crystal  symmetry  system  functional  remark  result
amorphous Al$_2$O$_3$ with 7.2 OH/nm²  -  reaction C11H19O2* + H* → Hthd at a full inhibitor layer of 2,2,6,6-tetramethyl-3,5-heptanedione (enol) (bound by Hthd + OH* → C11H19O2* + H2O; 1.8 per nm²), 1.11 nm² periodic slab model  transition-state theory on rev-vdW-DF2//r²SCAN+rVV10  r2SCAN+rVV10 missed its lab check on layers' densities and losses; crowded by its periodic images; one patch of a glass that a learned potential made; the slab has a lower form  forward activation energy from the Arrhenius equation at 250 °C 1.34 eV; log10 k$_{fwd}$ (k$_{fwd}$ in s⁻¹) at 250 °C 0.2; log10 of the reverse rate constant in s⁻¹ at 250 °C 12.5
Ir(111)-(2×2) with 0.25 ML of O in fcc sites  -  Cl atom (bonded to Si; one of 2 alike) of intact adsorbed SiH2Cl2, at a coverage of 0.98/nm²  r²SCAN on r²SCAN+rVV10 geometries  at best metastable, as a reacted form is lower  ground-state QTAIM charge of Cl -0.73 e; net Bader charge of the core-ionized chlorine atom, core-hole charge included -0.03 e; screening electrons gained by the adsorbate with the core hole (Bader count, which overstates charge transfer) 0.42
clean Si(001)-2×1  -  band of the antisymmetric deformation of CH3 bonded to Si (2 modes per cell) at the reacting site after the step SiH3CH3(g) → SiH2CH3* + H* (at the two atoms of one dimer (bare Si and bare Si)), 2.4 nm² cell  r²SCAN+rVV10  not checked against measurements; this method's intensities are noisy on Si and Ge, and weak ones by twofold or more; the product may have lower forms  infrared intensity I$_⊥$ (per cell, field perpendicular to the surface plane) 3.5 km/mol
beta-silicon nitride  -  Mg on the Si site paired with O on the N site, charge +1, spin 1, on the N site with 3 Si at a mean 1.74 Å, about C1 symmetry, nucleus: O with 2 Si at 1.68 to 1.71 Å and 1 Mg at 1.94 Å, part of the defect, 3.24 Å from the atom with the most spin  DD-PBE0 on HSE06 geometries  -  ¹⁷O A$_{iso}$ 0.69 MHz; electron–nuclear dipolar coupling constant T for ¹⁷O (A∥ = A$_{iso}$ + 2T) -0.19 MHz; oxygen-17 quadrupole coupling constant (QCC) -5.24 MHz; net unpaired spin inside the atomic Voronoi polyhedron 0.001 electrons
amorphous InGaZnO$_4$ with a low mass density of 5.24 g cm⁻³  -  O atom (bonded to 2 In and 1 Zn; 2.88 Å from the defect) at an O vacancy (charge 0; the missing O was bonded to 2 In, 1 Ga and 1 Zn; nearest metals Ga at 1.6 Å, Zn at 1.7 Å, In at 2.5 Å, In at 3.2 Å and Ga at 3.8 Å)  LAK on r²SCAN geometries  such values missed their lab check; a learned potential made the glass; the sign means little, as η is near 1  ¹⁷O quadrupole coupling constant (C_Q) 4.01 MHz
180° wall between polar domains on the (21$\bar{3}$0) plane of wurtzite AlN  -  an IDB* broken by a kink at every 2.5 cells, which steps forward by shifting these kinks along, with both directions across the polar axis strained by +3%  HSE06 on r²SCAN+rVV10 geometries  not checked against measurements; small changes of the gap are unreliable  calculated bandgap energy (of a single domain, on the supercell's k-mesh) 4.99 eV; calculated bandgap energy (with the walls, on the supercell's k-mesh) 4.89 eV; valence band maximum referenced to the monodomain VBM 0.07 eV; CBM relative to the single-domain CBM -0.03 eV
a-SiO$_2$ surface at a coverage of 4.1 Si-CH$_3$ nm⁻²  -  etch step (*O)3Si(CH3) + HCl(g) → (*O)2SiCl(CH3) + *OH (HCl breaking the Si-O back bond), initial coordination shell of the reacting Si: 3 O at 1.61, 1.64 and 1.66 Å plus 1 C at 1.84 Å, scissile bond 1.66 Å, supercell area 1.45 nm²  HSE06-D3(BJ)//r²SCAN+rVV10 with a ωB97M-V cluster correction  r2SCAN+rVV10 missed its lab check on barriers; may include the release of crowding strain; one patch of a glass that a learned potential made; one site of one small amorphous model  intrinsic activation barrier (referenced to the adsorbed reactants) 1.47 eV; ΔE‡ measured from the separated reactants 1.10 eV; ΔE‡_rev 2.07 eV
WO$_2$F$_2$ adsorbate on W(110)  -  -  detailed balance with unit sticking on optB88-vdW//rev-vdW-DF2  the same calculation in rev-vdW-DF2 missed its lab check on binding energies  lg(k$_{des}$/s⁻¹) at T = 200 °C -21.0; lg(k$_{des}$/s⁻¹) at T = 300 °C -14.3; lg(k$_{des}$/s⁻¹) at T = 400 °C -9.6
the reaction CH3C(CH3)NH* → CH3C(CH3)N* + H* on Mo(111)  -  -  RPBE//rev-vdW-DF2  -  activation energy (E$_a$) relative to the adsorbed reactant state 0.99 eV; TS energy vs. gas-phase reactant 0.15 eV
the gas-phase dissociative ionization e⁻ + CF3CH=CHF → CF3CCHF⁺ (rearranged) + H + 2 e⁻  -  parent molecule: (E)-1,3,3,3-tetrafluoropropene  r²SCAN-D4//ωB97X-D3(BJ)  -  0 K thermochemical limit for the reaction 12.42 eV
B atom transfer from adsorbed BBB to the Al-terminated RuAl(100) surface, leaving B2*  -  -  rev-vdW-DF2  the saddle has no imaginary mode on a rigid slab  transition-state B–B bond length for the bond being broken 2.77 Å; total net Bader charge of the adsorbed species in the TS geometry -3.97 e; ZPE(TS) − ZPE(reactant state) -0.03 eV
zincblende zinc telluride  -  Sb on the Zn site  r²SCAN+rVV10  -  d$_{min}$(Sb–Te), q = +2 2.84 Å; antimony displacement from the lattice site in the +2 charge state 0.01 Å; d$_{min}$(Sb–Zn), q = -1 2.59 Å; antimony displacement from the lattice site in the -1 charge state 1.02 Å; d$_{min}$(Sb–Zn), q = -2 2.59 Å; antimony displacement from the lattice site in the -2 charge state 1.50 Å
[Cr(H$_2$O)$_6$]³⁺ + NO$_3$⁻ ⇌ [Cr(NO$_3$)(H$_2$O)$_5$]²⁺ + H$_2$O in water  -  ligand, in any protonation state: nitrate  PBE0-D3(BJ)/SMD//B3LYP-D4 with 12 explicit outer waters  the same calculation in ωB97M-V/SMD missed its lab check; the method's mean absolute error on like measurements is 2.2 log units  log10 of the association constant at 25 °C -2.2
amorphous Si$_{46}$N$_{32}$C$_{26}$H$_{28}$ (SiCN:H, [H] = 21 at.%)  -  one H2 molecule, lowest-energy site in one cell, centered 2.6 Å from the nearest atom of the pristine glass, shortest H–H contact 2.51 Å  PBE0-D3(BJ) on r²SCAN+rVV10 geometries  not checked against measurements; the glass is a bond-switching model; for the intact gas, which may also react with the glass  E(host + dissolved gas) − E(host) − E(free gas) -0.19 eV
aqueous conversion of [Ce(C2HO4)(H2O)7]²⁺ (capped square antiprismatic, doublet, ligand bound by 2 carboxyl O, protonated at carboxyl O) to [Ce(C2HO4)(H2O)8]²⁺ (tricapped trigonal prismatic, doublet, ligand bound by 1 carboxyl O, protonated at carboxyl O)  -  balanced by liquid water; ligand, in any protonation state: oxalate  ωB97M-V/SMD//B3LYP-D4 with no outer waters  not checked against measurements  standard-state Gibbs free energy change (25 °C) 11.7 kJ mol⁻¹
Ti(C$_2$H$_5$)I$_3$* → Ti(C$_2$H$_4$)I$_3$* + H* step on the Al-terminated γ-TiAl(110) slab  -  -  r²SCAN+rVV10//rev-vdW-DF2  this method puts whole depositions too far uphill; the slab's lower magnetic state isn't used  surface reaction energy ΔE, each adsorbate in its own cell 0.04 eV
gas-phase reaction GaHBr2 → GaBr2 + H  -  -  CCSD(T)//PBE0-D3(BJ)  not checked against measurements  bond dissociation enthalpy (BDE) at 298 K 321.5 kJ mol⁻¹
monoclinic HfO2  P21/c  C on O's site next to interstitial H, on the O site with 3 Hf neighbours at a mean 2.08 Å, net spin 0 μB at charge +3 and 1 μB at charge +2, in a metastable form at charge +2  hybrid DFT (HSE06)  it has rearranged away from the named sites; one charge is never the lowest (negative U); the host also self-traps holes; such values missed their lab check  emission linewidth at 0 K for hole capture by the +2 charge state 0.52 eV
ZrAl  Cmcm  randomly placed Zr vacancies, 6.2 per 100 lattice sites, or 12% of the Zr sites, atoms at rest, averaged over directions  PBEsol + Kubo-Greenwood  not checked against measurements; many defects may have changed form on relaxing  ρ$_0$ 158 μΩ-cm; ρ$_{res}$/c (c = defect concentration) 25 μΩ cm per % of sites
NiSi (nickel monosilicide)  Pnma  In on the Si site  RPBE + defect scattering theory  not checked against measurements  direction-averaged residual resistivity per atomic percent in the dilute limit 3.36 μΩ cm per at.%
an isolated pair of neutral Co and Ru atoms  -  lowest electronic state found, spin-unrestricted  scalar-relativistic r²SCAN  -  net unpaired electron count at an internuclear distance of 1.3 Å 1; net unpaired electron count at an internuclear distance of 1.4 Å 1; net unpaired electron count at an internuclear distance of 1.5 Å 3; net unpaired electron count at an internuclear distance of 1.6 Å 3; net unpaired electron count at an internuclear distance of 1.8 Å 5; net unpaired electron count at an internuclear distance of 2 Å 5
wurtzite gallium(III) nitride  P6$_3$mc  As on the N site paired with O on the N site, charge +1, atom: As with 4 Ga at 2.25 to 2.27 Å, part of the defect  PBEsol ΔSCF on r²SCAN geometries  such values missed their lab check  As 3d core-level shift with respect to As_Ga in the +2 charge state -4.25 eV
aqueous cleavage of the Si-N bond of Si(SiH3)(NH2)2-NHSiH3 (a cluster model of silicon-rich nitride) by water  -  in neat water with 3 additional explicit waters, associative route  ωB97M-V/SMD//B3LYP-D4  this method missed its lab check; ωB97M-V's Si-N barriers are far below those from measured etch rates  gas-phase electronic component of the free-energy barrier at 25 °C 22.4 kJ mol⁻¹; implicit solvation term in ΔG‡ (25 °C) -2.2 kJ mol⁻¹; zero-point component ΔE$_{ZPE}$ of the Gibbs activation energy at 25 °C 6.9 kJ mol⁻¹; thermal enthalpy component of the free energy barrier at 25 °C -2.1 kJ mol⁻¹; entropy correction (-TΔS) to the Gibbs activation energy at 25 °C 48.4 kJ mol⁻¹
w-AlN:Sc with Sc at 33.3% of cation sites, filling adjacent (0001) cation layers successively  -  Al$_{32}$Sc$_{16}$N$_{48}$ supercell, cell relaxed to zero stress, no domain walls  hybrid DFT (HSE06)  -  d$_{33}$ 9.7 pm/V; d$_{31}$ -4.0 pm/V; d$_{15}$ -5.1 pm/V; piezoelectric strain coefficient d33,f of a laterally clamped film, along c 6.03 pm/V
elementary step cyclo[CH$_2$CH$_2$CH$_2$CH$_2$CHCH]* → cyclo[CH$_2$CH$_2$CH$_2$CHCHCH]* + H* on the Ru(10$\bar{1}$1) surface  -  -  harmonic transition-state theory on RPBE//rev-vdW-DF2  -  log10 of the forward rate constant in s⁻¹ at 200 °C 9.2; log10 of the forward rate constant in s⁻¹ at 300 °C 9.8; log10 of the forward rate constant in s⁻¹ at 400 °C 10.3; log10 of the reverse reaction rate per site in s⁻¹ at unit coverages and 300 °C 8.4; log10 of the reactive sticking probability at 300 °C -4.6
neutral Mo atom interacting with a neutral Te atom in vacuum  -  lowest electronic state found, unrestricted calculation  scalar-relativistic MP2  unlike r2SCAN's  net unpaired electron count at an internuclear distance of 1 Å 0.00; net unpaired electron count at an internuclear distance of 1.1 Å 0.00; net unpaired electron count at an internuclear distance of 1.5 Å 2; net unpaired electron count at an internuclear distance of 1.6 Å 2; net unpaired electron count at an internuclear distance of 1.8 Å 2; net unpaired electron count at an internuclear distance of 2 Å 2
graphite(0001)  -  one impact of a neutral 42 eV Ar atom, incident along the normal, on a line that passes 0.70 Å from C at the top and 0.72 Å from C at the top, slab at 0 K, depths below the host's highest atom, negative above it  r²SCAN molecular dynamics  one trajectory, not a mean  PE gain (t = 63.3 fs) 29.05 eV; PE gain (t = 84.9 fs) 18.85 eV; PE gain (t = 97.4 fs) 20.09 eV; PE gain (t = 108.5 fs) 21.29 eV; PE gain (t = 119.3 fs) 15.57 eV; PE gain (t = 130.5 fs) 18.00 eV
W_S in free-standing monolayer 2H-MoS$_2$  -  -  r²SCAN+rVV10 + spin-orbit coupling  such values missed their lab check  transition level ε(+2/+1) measured from the VBM -0.60 eV; transition level ε(+2/+1) measured down from the CBM 2.33 eV; ε(+2/+1) vs. vacuum -6.73 eV; transition level ε(+1/0) measured from the VBM 0.76 eV; transition level ε(+1/0) measured down from the CBM 0.97 eV; ε(+1/0) vs. vacuum -5.37 eV
In-Zn-O in the amorphous phase (In:Zn at. ratio 1:2)  -  O atom (bonded to 1 In and 2 Zn; 2.53 Å from the defect) at an O vacancy holding two H (charge 0; as two H on metals; the missing O was bonded to 4 In; nearest metals In at 2.3 Å, In at 2.6 Å, In at 2.6 Å, In at 2.8 Å and Zn at 3.0 Å)  DFT (r2SCAN)  not checked against measurements; a learned potential made the glass; with the core hole its sign may differ  O 1s BE shift (initial state only) vs. mean O BE of the defect-free film 0.08 eV; change in the atom's initial-state O 1s binding energy on introducing the defect -0.12 eV
Te_Mo in free-standing monolayer 2H-MoTe$_2$  -  -  dielectric-dependent range-separated hybrid r²SCAN  -  q at E$_F$ = E$_{VBM}$ + E$_g$/2 0.00 e; maximum stable charge state 1 e; stable charge state, min. -1 e
gas-phase dissociative electron attachment e⁻ + MoCpMe(CO) → MoMe(CO)⁻ + Cp  -  -  PBE0-D3(BJ)//ωB97X-D3(BJ)  not checked against measurements; a ground state's spin is unsure  0 K thermochemical limit for the reaction 2.89 eV
Cu (copper)  Fm$\bar{3}$m  freestanding 0.72-nm-thick (100)-oriented thin film, 4 layers of atoms, upper face decorated with ordered oxygen adatoms at an areal density of 7.8 nm⁻²  DFT (r2SCAN)  not checked against measurements  energy of adsorption per oxygen atom from 1/2 O$_2$, negative when bound, neglecting zero-point vibrations -2.10 eV